Task: estimate the HSE06 result for Ta(Ga) in wurtzite GaN (space group P63mc, no. 186) (charge +1, spin 1/2, about Cs symmetry, nucleus: Ga with 4 N at 1.92 to 1.96 Å, 3.27 Å from the atom with the most spin, mean of 2 alike).
Answer: ⁶⁹Ga nuclear quadrupole coupling eQV_zz/h 11.8 MHz, ηQ 0.61, net spin within the atom's Voronoi cell 0.013 electrons, l = 0 projected spin population in the atom's PAW sphere 0.007 electrons and atomic p spin population ρp (PAW sphere) 0.008 electrons

Q: What does DD-PBE0 on HSE06 geometries give for Ga(i)–Ca(Ga) in β-Ga2O3 (charge +1, spin 1/2, on the Ga site with 6 O at a mean 2.00 Å, about C1 symmetry, nucleus: Ga with 4 O at 1.82 to 2.12 Å and 1 Ga at 2.47 Å, part of the defect and with the most spin) (remark: this charge is never the stable one)?
A: The ⁶⁹Ga nuclear quadrupole coupling eQV_zz/h is -17.3 MHz and the net spin within the atom's Voronoi cell is 0.284 electrons.